{"compound": "thortveitite-type As2Mg2O7", "space_group": "C2/m, No. 12", "system": "(110) face, film thickness 15.3 Å", "method": "revTPSS", "electron affinity (EA) [eV]": 3.92}
{"compound": "Cl6CsKSn", "space_group": "F-43m, No. 216", "system": "(110) face, film thickness 3.7 Å", "method": "PBE0@PBE", "electron affinity (EA) [eV]": 3.39}
{"compound": "CdCl6Ge", "system": "two-dimensional structure", "method": "HSEsol", "electron affinity (EA) [eV]": 4.65}
{"compound": "rhombohedral BN", "system": "two-dimensional structure, 1 ML", "lab value": "BN (cubic, F-43m): electron affinity = -0.3 eV", "method": "PBE0@PBE", "electron affinity (EA) [eV]": 0.68}
{"compound": "CdMgS4Zn2", "space_group": "P3m1, No. 156", "system": "(11-20) face, film thickness 5.9 Å", "method": "DFT-PBEsol", "electron affinity (EA) [eV]": 3.59}
{"compound": "CuPt-ordered GaAs0.5Sb0.5", "system": "(11-20) face, film thickness 6.2 Å", "method": "DFT-PBE", "electron affinity (EA) [eV]": 4.60}
{"compound": "ordered Mg0.5Cd0.5Cl2", "space_group": "C2/m, No. 12", "system": "two-dimensional structure, 2-layer slab", "method": "PBE+D3", "electron affinity (EA) [eV]": 3.76}
{"compound": "zinc-blende Si0.5Ge0.5", "system": "(110) face, H-terminated 6.0 Å slab", "method": "DFT (LDA)", "electron affinity (EA) [eV]": 2.99}
{"compound": "Sb2Se3", "space_group": "Pnma, No. 62", "system": "two-dimensional structure, 1 ML", "lab value": "Sb2Se3 (Pnma): electron affinity = 4.15 eV", "method": "HSE06@PBE", "electron affinity (EA) [eV]": 4.12}
{"compound": "rock-salt PbSe", "space_group": "Fm-3m", "system": "(110) surface, 17.4 Å film", "lab value": "PbSe (Fm-3m): electron affinity = 4.2 eV", "method": "DFT-PBE", "electron affinity (EA) [eV]": 3.82}
{"compound": "AlAsCa", "space_group": "P3m1, No. 156", "system": "(11-20) face, film thickness 7.9 Å", "method": "DFT-PBEsol", "electron affinity (EA) [eV]": 2.99}
{"compound": "BiBr4O4Sb3", "system": "Sn_Sb (site 2 of 2) in a sheet, sublattice concentration 1/6", "method": "HSE03", "remark": "doubtful", "electron affinity (EA) [eV]": 5.61}